DFT results

Calculations on orthorhombic Ga2O2ClBr (space group Pmm2) with rev-vdW-DF2 yield an effective mass of electrons of 0.29 m_0.

Calculations on monoclinic HfIn2Br2I4 (space group C2/m) with HSE06 hybrid DFT (remark: doubtful) yield an effective mass of electrons of 1.05 m_0.

Calculations on orthorhombic ZnCdBeSe3 (space group Imm2) with HLE17 yield an effective mass of electrons of 0.19 m_0.

Calculations on C28H10F8Se4 (space group P21/c) with r2SCAN+D3(BJ) (remark: doubtful) yield an effective mass of electrons of 4.24 m_0.

With r2SCAN+rVV10, we obtain for C2H7N3O2 (space group P-1) (at 1 GPa) an effective mass of electrons of 2.95 m_0.

Calculations on tetragonal lithium aluminum selenide (space group I-42d) (-0.8% uniaxial strain along [100]) with r2SCAN meta-GGA yield an effective mass of electrons of 0.40 m_0.

Calculations on cubic Ba2NaO6Cl (space group Fm-3m) with rSCAN yield an effective mass of electrons of 0.55 m_0.

Calculations on ferroelectric orthorhombic hafnium oxide (-1.5% uniaxial strain along [001]) with DFT (PBEsol) yield an effective mass of electrons of 1.74 m_0.

Calculations on monoclinic HgN6 (space group P21/c) (+1.5% biaxial strain in the (100) plane) with PBEsol+D3(BJ) yield an effective mass of electrons of 4.93 m_0.

Calculations on rhombohedral arsenic (space group R-3m) with SG4 yield an effective mass of electrons of 0.41 m_0.

Calculations on tetragonal AgSrTeBr (space group P4/nmm) (on the lattice of SrAgTeCl) with TPSS yield an effective mass of electrons of 0.20 m_0.

Calculations on monoclinic GeIBr (space group C2/m) with TASK yield an effective mass of electrons of 0.43 m_0.

With r2SCAN+D3(BJ), we obtain for monoclinic C10H2I2O2S2 (space group P21/c) an effective mass of electrons of 2.70 m_0.

Calculations on CuAlTe2 (space group I-42d) (-2.25% uniaxial strain along [001], other dimensions held) with GLLB-SC yield an effective mass of electrons of 0.21 m_0.

Calculations on PSF3 (space group Pmn21) (at 4 GPa) with HSE06+D3 yield an effective mass of electrons of 0.59 m_0.

With TASK, we obtain for triclinic C18H10Cl2O2S2 (space group P-1) (at 2 GPa) (remark: doubtful) an effective mass of electrons of 5.04 m_0.

Calculations on CdHgZn4Te6 (space group P3m1) with DFT (PBEsol) yield an effective mass of electrons of 0.05 m_0.

Calculations on rhombohedral TiAl2BaO6 (space group R-3) with LDA+U yield an effective mass of electrons of 2.52 m_0.

Calculations on C14H18Br2At2N2 (space group P-1) (+1.5% uniaxial strain along [100]) with r2SCAN meta-GGA (remark: doubtful) yield an effective mass of electrons of 4.15 m_0.

With r2SCAN meta-GGA, we obtain for orthorhombic MnCa2Se3 (space group Cmcm) (spins ferromagnetic) an effective mass of electrons of 0.66 m_0.

Calculations on YTaO4 (space group P-4m2) (at 7.5 GPa) with GLLB-SC yield an effective mass of electrons of 1.04 m_0.

With TM, we obtain for triclinic C22H12N2O2S (space group P-1) (remark: doubtful) an effective mass of electrons of 5.47 m_0.

With HSE06+D3, we obtain for trigonal SiP2O6F2 (space group P-3) (+1.5% biaxial strain in the (0001) plane) an effective mass of electrons of 0.54 m_0.

Calculations on trigonal Mg6Ca3Sb2PAs3 (space group P31m) with DFT (PBEsol) yield an effective mass of electrons of 0.35 m_0.